1. tetragonal DyCo2Ge2 (dysprosium cobalt germanide) (space group I4/mmm, no. 139), (103) surface: r2SCAN specific surface energy 1.31 J m-2
2. trigonal Ba4Ir2O9 (barium iridium oxide) (space group P-3m1, no. 164): r2SCAN bulk modulus B 93 GPa